Cs2CaCd2O4 (C2/m, #12), N(O) (6-fold site), 1 of 12 replaced by DFT-LDA → net spin moment of the cell 1 μB, largest spin moment on one atom 0.547 μB
KNa2CrO4 (I-42m, #121) by HSE06 hybrid DFT → net magnetic moment 0.12 μB/atom
TiTa2W2Mo4 (C2/m, #12) by DFT (PBEsol) → density of states within about 0.2 eV of the Fermi level 0.542 states/eV per atom
Cs3H2F (Immm, #71), (001)-oriented surface, thickness t = 19.6 Å by DFT (PBEsol) → electron affinity 0.80 eV
ScBi2SbTe6 (Pm, #6), sheet, 2 monolayers by rVV10 → calculated band gap 0.51 eV
Ni6CuIn5 (P-6m2), Pd substituting for Ni, 1 in 18 by HSE06 hybrid DFT → density of states within about 0.4 eV of the Fermi level 0.313 states/eV per atom
ScNb2B6 (P6/mmm, #191) by HSE06 hybrid DFT (remark: doubtful: it includes the strain energy of another functional's geometry) → formation energy -0.95 eV/atom
YRh2GaSi (P4/nmm, #129), Hf(Y), 1 of 8 replaced by r2SCAN meta-GGA → density of states within about 0.4 eV of the Fermi level 0.429 states/eV per atom
TaSi2 (P3212, #153), Lu(Ta), 1 of 9 replaced by MACE-MPA-0 (machine-learned potential) → substitution energy 1.35 eV
ZrCrNi4 (F-43m, #216), Ta(Zr), 1 of 4 replaced by r2SCAN meta-GGA (remark: not the ground state) → density of states within about 0.4 eV of the Fermi level 0.845 states/eV per atom, spin polarisation near the Fermi level -10.14 %, net spin moment of the cell 20.63 μB, largest spin moment on one atom 3.562 μB
Ga4Al2PAs5 (R3), neutral Al vacancy (site 2 of 2), 48-atom cell by DFT (PBEsol) (remark: doubtful: the moment doesn't fit the electron count, so bands are partly filled on this k-mesh) → calculated widest gap near the Fermi level 0.583 eV, calculated gap between filled and empty levels 0.000 eV
Fe2CoPt2Ni (P4mm), (110) surface, 7.5 Å film by r2SCAN meta-GGA → density of states within about 0.2 eV of the Fermi level 0.824 states/eV per atom, largest spin moment on one atom 3.427 μB
Ag2GeSbS4 (Pmn21, #31), (110)-oriented surface, thickness t = 10.3 Å by HISS → calculated band gap 2.41 eV
Mn4Co5Ni (P4/mmm, #123) by PET-OMat-S (machine-learned potential) → bulk modulus 167 GPa
Pd6Zn2B, (111) film, ≈9-Å-thick layer, indices in the ordered crystal's lattice basis by DFT (PBEsol) → work function 4.89 eV
SrCO3 (Ama2, #40) by DFT-LDA (remark: doubtful) → hole mass (harmonic mean over directions) 3.572 m_e